NaBa2Cu3S5 (space group C2/m), on the r2SCAN structure by r2SCAN with independent particles and HSE06's gap, where absorption reaches 1 per μm (remark: by direct transitions alone, 0.58 eV above the indirect gap) => theoretical optical band gap 2.14 eV
AuTeI (space group P21/c), on the r2SCAN+rVV10 structure by r2SCAN+rVV10 with independent particles and HSE06's gap, where absorption reaches 1 per μm (remark: by direct transitions alone, 0.07 eV above the indirect gap) => theoretical optical band gap 1.46 eV [measured: optical gap = 0.9 eV (approximate value, spectral reflectance)]
chalcopyrite AgInSe2 (space group I-42d), on the r2SCAN+rVV10 structure by r2SCAN+rVV10 with independent particles and HSE06's gap, where absorption reaches 1 per μm => theoretical optical band gap 1.03 eV [measured: band gap = 1.2 eV (chalcopyrite, direct)]